compound, case, theory, remark, result
cyclo[CH2CH2CH2CH2CH2CH2CH2CH] adsorbed on Ir(111), -, RPBE//rev-vdW-DF2, the same calculation in rev-vdW-DF2 missed its lab check, formation energy (against CH4(g) and H2(g)) 7.83 eV
"Mo/MoSi₂(112) (tetragonal, Si termination, F precoverage 12.1 nm⁻²)", A = 1.24 nm², rev-vdW-DF2, this method missed its lab check on clean surfaces; the surface itself rearranges; an adsorbed atom has sunk below the surface; may include a further rebuilding of the surface, formation energy (against Mo(s)) 1.01 eV; change in adsorption energy from the clean surface (positive if weaker) 0.31 eV
cyclo[C(CH₂CH₃)CCHCHCH]* on Ru(101̄5), -, RPBE//rev-vdW-DF2, the same calculation in rev-vdW-DF2 missed its lab check, formation energy (against CH4(g) and H2(g)) 7.63 eV
atomic Si adsorbate/Mo(321) system, -, rev-vdW-DF2, this method missed its lab check, formation energy (against SiH4(g) and H2(g)) -1.80 eV
Mo(H2O)(NH2) adsorbed on Mo/N-terminated β-Mo2N(001), -, optB88-vdW//rev-vdW-DF2, the same calculation in rev-vdW-DF2 missed its lab check, "formation energy (against Mo(s), NH3(g), H2O(g) and H2(g)) -0.66 eV"
oxygen adatom on oxygen-precovered rhodium (111) (7.9 × 10¹⁴ preadsorbed atoms/cm²), A = 1.01 nm², RPBE//rev-vdW-DF2, the same calculation in rev-vdW-DF2 missed its lab check on clean surfaces, formation energy (against H2O(g) and H2(g)) 1.80 eV; change in adsorption energy from the clean surface (positive if weaker) 1.19 eV
atomic Ni adsorbed on Ni/Si-terminated NiSi(111), -, optB88-vdW//rev-vdW-DF2, the same calculation in rev-vdW-DF2 missed its lab check, formation energy (against Ni(s)) -0.49 eV
Ti(NH3)Cp adsorbed on N/Ti-terminated TiN(100), -, RPBE//rev-vdW-DF2, the same calculation in rev-vdW-DF2 missed its lab check, "formation energy (against Ti(s), CH4(g), NH3(g) and H2(g)) 6.22 eV"